1. (111) face of bare iridium, ordered monolayer of C6H6O (R-OH → RO* + ½ H2, R = phenyl), 3.93 molecules per nm², 2 per cell: optB88-vdW on rev-vdW-DF2 geometries (remark: not checked against measurements; a thicker slab probably binds a little more strongly; a ring has leant over, and binds through its carbons) average reaction energy per adsorbate (uncoated surface and gas as reference, negative = favourable) -0.90 eV
2. aminated m-HfO2(001) carrying 3.8 μ2-NH2 and 3.8 μ2-OH per nm², band of the rock of CH3 bonded to Si (mixed with the antisymmetric Si-C stretch of CH3 bonded to Si; the 2nd highest in wavenumber of 3 such; 2 modes per cell) at the reacting site after the step N-H* + SiMe3(NMe2) → N-SiMe3* + HNMe2, 1.1 nm² cell: r²SCAN+rVV10 (remark: such values missed their lab check in r2SCAN+rVV10; the product may have lower forms) harmonic band position averaged over modes with intensities as weights 752 cm-1, harmonic frequency of the deuterated isotopologue (D replacing H) 618 cm-1